DFT results

compound	space group	case	theory	result
VZrCN	R-3m	Mn substituting for V, 1 in 8	GGA-PBEsol	density of states within about 0.4 eV of the Fermi level 0.425 states/eV per atom; spin polarisation near the Fermi level -3.24 %; net spin moment of the cell 0.714 μB; largest spin moment on one atom 0.562 μB
NbPt2	Immm	lead dopant on a niobium site, site fraction 1/9	r²SCAN+SOC	density of states within about 0.4 eV of the Fermi level 0.587 states/eV per atom
Ba5Ag2Sn	Fmmm	neutral vacancy on the silver sublattice (site 1 of 2), 32 atoms per supercell	WC	density of states within about 0.4 eV of the Fermi level 0.910 states/eV per atom
ordered ZrW0.5Mo1.5	R-3m	-	r²SCAN+SOC	density of states within about 0.4 eV of the Fermi level 0.550 states/eV per atom
ScVPd14	P4/mmm	neutral vacancy on the palladium sublattice (site 3 of 5), 32 atoms per supercell	GGA-PBEsol	density of states within about 0.4 eV of the Fermi level 1.162 states/eV per atom; spin polarisation near the Fermi level 7.10 %; largest spin moment on one atom 0.712 μB
MgAg2Ga5	Pbam	-	GAM	density of states within about 0.4 eV of the Fermi level 0.321 states/eV per atom
TiNbWN3	P3m1	neutral Nb-on-Ti antisite, 24-atom cell	WC	density of states within about 0.4 eV of the Fermi level 0.207 states/eV per atom
PdPtIn2	P4/mmm	-	GGA-PBEsol	density of states within about 0.4 eV of the Fermi level 0.350 states/eV per atom; shear modulus (Hill average) 29.39 GPa; Young's modulus (Hill average) 82.76 GPa; energy of mixing from PdIn and PtIn in the Pm-3m structure -6.417 meV/atom; Poisson's ratio (Hill average) 0.408; longitudinal speed of sound in a polycrystal 3.844 km/s
A15 Ta3Au	Pm-3n	indium dopant on a gold site, site fraction 1/8	r²SCAN	density of states within about 0.4 eV of the Fermi level 1.025 states/eV per atom
La8SnSb3Te4	R-3m	neutral antimony on the tellurium site (site 1 of 2), 32 atoms per supercell	DFT-LDA	density of states within about 0.4 eV of the Fermi level 0.344 states/eV per atom
ZrCu6Ga6	C2/m	neutral vacancy on the copper sublattice (site 1 of 2), 26 atoms per supercell	GGA-PBEsol	density of states within about 0.4 eV of the Fermi level 0.290 states/eV per atom
Ti4AuAg	P4/mmm	-	GGA-PBEsol	density of states within about 0.4 eV of the Fermi level 0.778 states/eV per atom